Ga2InAlO6 (space group R3, rhombohedral)
functional: DFT-PBE
energy of mixing from AlIn3O6 and AlGa3O6 in the R3 structure: 15.36 meV/atom

AlIn2GaO6 (space group R3)
functional: PBEsol+D3(BJ)
remark: doubtful: it includes the strain energy of another functional's geometry
energy of mixing from AlIn3O6 and AlGa3O6 in the R3 structure: 1.772 meV/atom